formula & space group & system & theory & remark & electron affinity χ [eV] & lab value \\
\hline
O6 Sc1 Sn1 Ta1 (110) & P42nm & terminated by 3 O, with Sc2Sn2Ta2O6 beneath, from the bulk band edges & hybrid DFT (HSE06) & - & 4.4 & - \\
orthorhombic SrB$_{4}$S$_{7}$ & Pmn2$_{1}$ & (110) surface, terminated by S over Sr, from the bulk band edges & hybrid DFT (HSE06) & - & 2.3 & - \\
monoclinic RuSbTe & P2$_{1}$ & (100) surface, terminated by SbTe over 2 Ru, from the bulk band edges & DFT (r2SCAN) & - & 4.0 & - \\
hexagonal gadolinium scandate & P6$_{3}$/mmc & (10-10) surface, terminated by ScO$_{2}$ over Gd$_{2}$O$_{2}$, from the bulk band edges & hybrid DFT (HSE06) & - & 1.6 & - \\
wurtzite-derived MoZn$_{3}$N$_{4}$ & - & (110) surface, terminated by Zn over N and Zn, from the bulk band edges & DFT (r2SCAN) & - & 3.1 & - \\
Cd2TeSe & P3m1 & (10-12) surface, ending in half a plane of Cd over Se, from the bulk band edges & r2SCAN+rVV10 & - & 5.1 & - \\
monoclinic Bi$_{4}$GeS$_{7}$ & Cm & (010) surface, terminated by Bi$_{4}$GeS$_{7}$ over Bi$_{4}$GeS$_{7}$, from the bulk band edges & hybrid DFT (HSE06) & - & 3.9 & - \\
tetragonal HgRb$_{2}$O$_{2}$ & I4/mmm & (110) surface, terminated by HgRb2O2 over HgRb2O2, from the bulk band edges & DFT (r2SCAN) & - & 1.6 & - \\
alpha-lithium oxide & - & (331) surface, terminated by Li over O, from the bulk band edges & DFT (r2SCAN) & - & -0.9 & - \\
AgPtAsS2 & Cmc21 & (100) surface, ending in AgPtAsS2 over AgPtAsS2, from the bulk band edges & DFT (r2SCAN) & - & 5.3 & - \\
monoclinic calcium selenite & P2$_{1}$/c & (001) surface, terminated by O over Ca, from the bulk band edges & DFT (r2SCAN) & - & 1.2 & - \\
tetragonal GeV$_{4}$S$_{8}$ & I-4m2 & (001) surface, terminated by 4 S over 2 V, from the bulk band edges & DFT (r2SCAN) & - & 5.3 & - \\
orthorhombic SmBS$_{3}$ & Pna2$_{1}$ & (110) surface, terminated by B over 2 S, from the bulk band edges & DFT (r2SCAN) & 4f levels left out & 3.9 & - \\
triclinic Al$_{3}$GaO$_{6}$ & P-1 & (001) surface, terminated by Al$_{2}$O$_{4}$ over GaAl, from the bulk band edges & DFT (r2SCAN) & - & 2.4 & - \\
β-V2O5 & P21/m & (001) surface, ending in half a plane of O over O, from the bulk band edges & r2SCAN+rVV10 & - & 7.2 & V2O5 (Pmmn): electron affinity = 6.46 eV \\
ZrPtSn & F-43m & (100) surface, ending in half a plane of Pt over ZrSn, from the bulk band edges & hybrid DFT (HSE06) & - & 3.5 & - \\
monoclinic LaSr$_{2}$SbO$_{6}$ & P2$_{1}$/c & (001) surface, terminated by O over 2 Sr, O, 2 O, LaSb, 2 O, O, 2 Sr, O and O, from the bulk band edges & hybrid DFT (HSE06) & - & -0.3 & - \\
post-perovskite calcium stannate & - & (001) surface, terminated by O over Sn, from the bulk band edges & hybrid DFT (HSE06) & - & 4.2 & - \\
Mg2AsN3 & Cmc21 & (110) surface, ending in N over MgAsN, from the bulk band edges & DFT (r2SCAN) & - & 2.6 & - \\
PbFCl-type yttrium fluorosulfide & - & (001) surface, terminated by S over Y, from the bulk band edges & DFT (r2SCAN) & - & 5.1 & - \\
AgVTeO5 & P21/c & (011) surface, ending in AgO over Te and O, from the bulk band edges & DFT (r2SCAN) & - & 3.1 & - \\
hexagonal CuLuO$_{2}$ & P6$_{3}$/mmc & (10-10) surface, terminated by CuO$_{2}$ over 2 Lu, from the bulk band edges & hybrid DFT (HSE06) & - & 1.9 & - \\
Ca2BiO4 & Fd-3m & (311) surface, ending in O (out of 4 O) over half a plane of Ca, 3 O (out of 4 O) and Bi, from the bulk band edges & hybrid DFT (HSE06) & - & 3.8 & - \\
cubic Mg$_{3}$SbN & Pm-3m & (110) surface, terminated by a half layer of Mg over MgSbN, from the bulk band edges & hybrid DFT (HSE06) & - & 1.9 & - \\